Computed values

1. trigonal Ag$_2$SnH$_6$ (P$\bar{3}$m1): DFT (r2SCAN) mass density 4.621 g/cm^3, nearest-neighbor distance averaged over all atoms 1.791 angstrom, a 5.654 angstrom, unit-cell edge length c 4.420 angstrom, average distance from the Ag site to its 12 nearest neighbors 3.037 angstrom
2. tetragonal CuRh$_2$ (I4/mmm): DFT (r2SCAN) mass density 11.36 g/cm^3, nearest-neighbor distance averaged over all atoms 2.630 angstrom, a 2.683 angstrom, unit-cell edge length c 10.94 angstrom, average distance from the Cu site to its 12 nearest neighbors 2.648 angstrom
3. LuCuOS (Cmme): r2SCAN+D3(BJ) formation enthalpy -2.22 eV/atom
4. hexagonal NbRuPd (P6$_3$/mmc): MS-PBEl atomic volume 15.3 Å³ per atom
5. α-AuO$_2$F$_6$: rVV10 maximum local spin moment 0.325 Bohr magnetons
6. 3R-MoSe$_2$ (R3m), +1.5% [11$\bar{2}$0] uniaxial strain: PBEsol on HSE06 bands + spin-orbit coupling mean mobility of electrons over crystal directions at room temperature 90.66 cm² V⁻¹ s⁻¹, μ$_e$ along the stress axis at room temperature 115.7 cm² V⁻¹ s⁻¹, average electron mobility perpendicular to the stress at room temperature 78.16 cm² V⁻¹ s⁻¹, isotropically averaged hole mobility (T = 300 K) 201.4 cm² V⁻¹ s⁻¹, longitudinal hole mobility μ$_h$ (along the stress, T = 300 K) 267.1 cm² V⁻¹ s⁻¹; vs experiment: MoSe2 (P63/mmc): electron mobility 15 cm²/(V s) (298 K, n-type)
7. CaMgPO4F (C2/c), +3.38% shear strain between [100] and [010]: DFT (PBEsol) lowest ω$_{opt}$(Γ) (< 0 if imaginary) 72.53 cm⁻¹, average ε$_∞$ 2.786, orientationally averaged refractive index in the long-wavelength limit 1.669; vs experiment: unstrained CaMgPO4F (isokite, C2/c): refractive index 1.594 (at 589 nm, monoclinic)
8. rhombohedral SnAsS$_3$ (R$\bar{3}$): optB88-vdW formation enthalpy -0.26 eV/atom
9. MgHg3O4 (Cmmm): DFT (PBEsol) formation enthalpy -0.79 eV/atom
10. hexagonal Ga$_5$C$_3$N (P6$_3$mc): DFT (PBEsol) hole conductivity effective mass (directional harmonic mean) 0.434 m0, Voigt–Reuss–Hill shear modulus 101.1 GPa, Young's modulus (Voigt–Reuss–Hill average) 248.5 GPa, elastic stiffness constant C$_{11}$ 321.1 GPa, elastic stiffness constant C$_{12}$ 110.8 GPa
11. FeBe3 (P4/mmm), -1.6% uniaxial strain along [110]: rev-vdW-DF2 (remark: not the ground state) magnetization M 0.00 μ_B/atom
12. Y4Sc2C3 (C2/m): DFT (PBEsol) formation enthalpy -0.37 eV/atom